First-principles data

- La2AuSb (lanthanum gold antimonide) (space group Cmcm): r2SCAN+rVV10 400–700 nm absorption cross section per volume of a sphere in water in the small-particle limit 17 μm²/μm³, 700–1350 nm absorption cross section per volume of a sphere in water in the small-particle limit 9.4 μm²/μm³
- La6Mg22Al intermetallic (space group Fm-3m): r²SCAN 400–700 nm absorption cross section per volume of a sphere in water in the small-particle limit 17 μm²/μm³, 700–1350 nm absorption cross section per volume of a sphere in water in the small-particle limit 3.2 μm²/μm³
- LaMgAuSn intermetallic (space group F-43m): r²SCAN 400–700 nm absorption cross section per volume of a sphere in water in the small-particle limit 19 μm²/μm³, 700–1350 nm absorption cross section per volume of a sphere in water in the small-particle limit 4.9 μm²/μm³
- BaCaMg6 intermetallic (space group Amm2): r²SCAN 400–700 nm absorption cross section per volume of a sphere in water in the small-particle limit 27 μm²/μm³, 700–1350 nm absorption cross section per volume of a sphere in water in the small-particle limit 3.2 μm²/μm³
- ZrTa2Mn3 intermetallic (space group P4/mmm): r²SCAN 400–700 nm absorption cross section per volume of a sphere in water in the small-particle limit 7.5 μm²/μm³, 700–1350 nm absorption cross section per volume of a sphere in water in the small-particle limit 4.2 μm²/μm³
- YRhPtSi2 (space group P4/nmm): r²SCAN 400–700 nm absorption cross section per volume of a sphere in water in the small-particle limit 18 μm²/μm³, 700–1350 nm absorption cross section per volume of a sphere in water in the small-particle limit 6.7 μm²/μm³
- Ti2Nb3Al3 intermetallic (space group Pmmm): r²SCAN 400–700 nm absorption cross section per volume of a sphere in water in the small-particle limit 13 μm²/μm³, 700–1350 nm absorption cross section per volume of a sphere in water in the small-particle limit 4.0 μm²/μm³
- BaMg2Zn4Al intermetallic (space group R-3m): r²SCAN 400–700 nm absorption cross section per volume of a sphere in water in the small-particle limit 12 μm²/μm³, 700–1350 nm absorption cross section per volume of a sphere in water in the small-particle limit 3.3 μm²/μm³